Calculated properties

Calculations on Sr on Hf's site in monoclinic HfO2 (P21/c) (charge -1, spin 1/2, about C1 symmetry, nucleus: O with 1 O at 2.09 Å and 4 Hf at 2.18 to 2.43 Å, 2.09 Å from the atom with the most spin) with PBEsol on HSE06 geometries (remark: this charge is never the stable one) yield an isotropic part of the ¹⁷O hyperfine tensor of -59.5 MHz, a ¹⁷O dipolar hyperfine coupling T (A∥ = a_iso + 2T) of -60.4 MHz, a ¹⁷O nuclear quadrupole coupling e²Qq/h of -5.60 MHz and an integrated spin magnetization in the atom's Voronoi volume of 0.383 electrons. With PBEsol, we obtain for the band of the antisymmetric B-O stretch of OH bonded to B (one mode per cell) at the reacting site before the step B-O-H* + HfCl4 → B-O-HfCl3* + HCl (earlier: BCl3 binds at O-H and loses Cl as HCl, then H2O replaces the grafted group's Cl with OH, releasing HCl (twice)) on α-cristobalite SiO2(101) with 4.9 single silanols per nm² (1.6 nm² cell) a ⟨d⟩ of the stretching bonds of 1.378 angstrom. Calculations on the Be_Ga–Mg_Ga center in gallium(III) nitride (GaN) (μ_tot(q = 0) = 0 μB, μ_tot(q = -1) = 1 μB) with HSE06 (remark: one charge is never the lowest (negative U); the spin is unsure; one vibration describes it poorly; from an extrapolated curve; such values missed their lab check) yield a dimensionless Huang–Rhys coupling constant S for the defect relaxing in charge state 0 from its charge -1 geometry of 13 and a dimensionless Huang–Rhys coupling constant S for the defect relaxing in charge state -1 from its charge 0 geometry of 62. Calculations on an In atom (bonded to 5 O; 3.40 Å from the defect) at interstitial H (charge -1; as H on metal; nearest metals Zn at 1.6 Å, Zn at 1.8 Å, Zn at 2.5 Å, In at 2.9 Å and Zn at 3.3 Å) in amorphous In-Zn-O with In:Zn = 1:2 with HSE06 on r2SCAN geometries (remark: such values missed their lab check, which had only other elements; a learned potential made the glass; usually not the lowest form at this charge) yield a ¹¹⁵In quadrupolar coupling constant C_Q of 121 MHz. With TASK, we obtain for P_In near the Al2O3/In-terminated InP(001) interface (InP side of interface 1 (upper cation-terminated (001) face, against Al2O3), 0.9 Å deep, coordinated by 2 O + 2 P) (remark: one site in one model; includes a wider rearrangement of the stack; the same calculation in HSE06 missed its lab check) a trap energy E_T − E_V for the +2/0 transition, with respect to the InP valence band of 0.99 eV. With rev-vdW-DF2, we obtain for the elementary step SiH2I2* → SiHI2* + H* on tetragonal MoSi2(112) (Si termination) with CO pre-adsorbed at 9.7 per nm² (slab area 1.24 × 10⁻¹⁴ cm² per cell) (remark: the layer has a lower arrangement that the search missed; the surface itself rearranges; counts from the reactant's rearranged layer; the top may be too high, as its layer is in a higher form than the reactant's; may include a further rebuilding of the surface) a Si–H distance in the transition state, breaking bond of 2.17 angstrom, a magnitude of the TS imaginary frequency with the slab atoms held fixed of 686 cm⁻¹, a q_ads(TS), net Bader charge of -0.38 e and a zero-point energy correction to the forward activation energy of -0.09 eV. Calculations on H3PO4-mediated Si–O bond hydrolysis in SiH(GeH3)2–OH (SiGe cluster model) in water (3 additional explicit water molecules, 1 M etchant, associative mechanism) with ωB97M-V/C-PCM//B3LYP-D4 (remark: this method missed its lab check; the change with temperature is unreliable) yield a log10 of the Eyring rate constant per bond (s⁻¹) at 80 °C and 1 M etchant of 0.1 and a log10 of the Eyring rate constant per bond (s⁻¹) at 160 °C and 1 M etchant of 0.6. With PBEsol on HSE06 geometries, we obtain for C on Si's site next to C on Si's site in 3C-SiC (F-43m) (3C polytype, charge +1, spin 1/2, about Cs symmetry, nucleus: Si with 4 C at 1.88 to 1.92 Å, 4.3 Å from the atom with the most spin) an integrated spin magnetization in the atom's Voronoi volume of 0.011 electrons. With PBEsol, we obtain for Mn_4 on unpassivated Si(100) p(2×2) (buckled-dimer reconstruction) (minimum-energy configuration found, non-reacted with the surface) (remark: the same calculation in r2SCAN+rVV10 missed its lab check; its magnetic state differs between methods; the flat form isn't level) an E_bind per atom, free-atom reference (positive = stable) of 3.67 eV. Calculations on an In atom (bonded to 6 O; 3.24 Å from the defect) at two interstitial H from a split H2 (charge 0; as one H on metal and a hydroxyl; the metals nearest to either H are In at 1.7 Å, In at 2.7 Å, In at 2.8 Å, In at 2.9 Å and In at 3.2 Å) in In2O3 (amorphous) with HSE06 on r2SCAN geometries (remark: such values missed their lab check, which had only other elements; a learned potential made the glass; includes a lasting rearrangement of the glass) yield a ¹¹⁵In quadrupolar coupling constant C_Q of -295 MHz. With B3LYP-D4/C-PCM, we obtain for the intermediate in the aqueous cleavage of the Si-O bond of Si(OH)3-OH by acid hydrolysis with H3O⁺ (no further explicit waters, etchant at 1 mol/L, associative path; at this point: adduct) a r(Si–O_leaving) of 1.925 angstrom. Calculations on Sn on Nb's site at the 1/2⟨111⟩ edge dislocation in niobium metal (Nb) (#229) (Burgers vector b = 1/2⟨111⟩, ξ = ⟨112⟩, glide on (110), linear defect density of 1 per 8.0 Å) with PBEsol (remark: the same calculation in r2SCAN missed its lab check in other metals) yield a binding energy to the dislocation (positive = attractive) of 0.08 eV.